Computed values

Compound & Space group & System & Method & Result \\
\hline
alpha-As2Se3 & - & copper interstitial (Cu_{i}) & r²SCAN+rVV10 with HSE06 band edges & trap level Et − Ev (1+/1−) 1.60 eV; trap depth Ec − Et (1+/1−) 0.40 eV \\
ZnTeSe (62.2% Se) & No. 216 & random solid solution & r²SCAN+rVV10 & energy of mixing 18.6 meV/atom; solid-solution interaction parameter W 0.158 eV per shared site; theoretical density 5.52 g/cm3; relative volume deviation from Vegard's law -0.1 % \\